r2SCAN+rVV10 run on rhombohedral Pb3SnGe4Te8 (R3m) finished: volumetric mass density = 7.04 g/cm³, energy relative to the most stable decomposition products = 41 meV per atom, cohesive energy per atom = 3.28 eV per atom
r2SCAN+rVV10 run on trigonal YSi3O (P-3m1) finished: volumetric mass density = 3.44 g/cm³, energy relative to the most stable decomposition products = 22 meV per atom, cohesive energy per atom = 5.75 eV per atom
r²SCAN run on orthorhombic Zn4SeS3 (Amm2) finished: volumetric mass density = 4.24 g/cm³, energy relative to the most stable decomposition products = 59 meV per atom, cohesive energy per atom = 3.05 eV per atom
r²SCAN run on Hf31C16N16 (R3m) finished: volumetric mass density = 12.83 g/cm³, energy relative to the most stable decomposition products = 46 meV per atom, cohesive energy per atom = 7.79 eV per atom, density of states at the Fermi level = 0.18 per eV per atom
r²SCAN run on LiMg2Nb3B12 (P6/mmm) finished: volumetric mass density = 4.57 g/cm³, energy relative to the most stable decomposition products = 7 meV per atom, cohesive energy per atom = 6.00 eV per atom, density of states at the Fermi level = 0.19 per eV per atom
r²SCAN run on rhombohedral Rb4Pt3S5 (R3c) finished: volumetric mass density = 5.35 g/cm³, energy relative to the most stable decomposition products = 44 meV per atom, cohesive energy per atom = 3.86 eV per atom
r²SCAN run on RbMn4O8 (Cm) finished: volumetric mass density = 5.08 g/cm³, energy relative to the most stable decomposition products = 5 meV per atom, cohesive energy per atom = 4.88 eV per atom
HSE06 run on trigonal LaSmO2Te (P3m1) finished: volumetric mass density = 6.99 g/cm³, energy relative to the most stable decomposition products = 107 meV per atom
r²SCAN run on Pt2IrTeSe5 (Pm) finished: volumetric mass density = 8.79 g/cm³, cohesive energy per atom = 4.11 eV per atom
r2SCAN+U run on Li6Mg7Ni12Ta2O27 (P-3m1) finished: volumetric mass density = 5.73 g/cm³, energy relative to the most stable decomposition products = 30 meV per atom
r2SCAN+rVV10 run on ErCl3 (Pnnm) finished: volumetric mass density = 4.16 g/cm³, energy relative to the most stable decomposition products = 15 meV per atom; vs expt.: ErCl3 (monoclinic, C2/m): density 3.77 g/cm³ (298 K, X-ray density)
r²SCAN run on ScGa3H (Pm-3m) finished: volumetric mass density = 5.84 g/cm³, energy relative to the most stable decomposition products = 307 meV per atom, cohesive energy per atom = 3.10 eV per atom, density of states at the Fermi level = 0.38 per eV per atom
r²SCAN run on trigonal LiCaMgSbTe (P3m1) finished: volumetric mass density = 3.85 g/cm³, energy relative to the most stable decomposition products = 18 meV per atom, cohesive energy per atom = 3.21 eV per atom
r2SCAN+rVV10 run on orthorhombic Li2H (Pbcn) finished: volumetric mass density = 0.70 g/cm³, energy relative to the most stable decomposition products = 143 meV per atom, cohesive energy per atom = 2.04 eV per atom, density of states at the Fermi level = 0.18 per eV per atom
r2SCAN+rVV10 run on tetragonal AgMgAuSiTe4 (I-4) finished: volumetric mass density = 5.92 g/cm³, energy relative to the most stable decomposition products = 61 meV per atom, cohesive energy per atom = 3.22 eV per atom
r²SCAN run on hexagonal Pd6SiSb2 (P-62m) finished: volumetric mass density = 10.21 g/cm³, energy relative to the most stable decomposition products = -4 meV per atom, cohesive energy per atom = 4.35 eV per atom, density of states at the Fermi level = 0.44 per eV per atom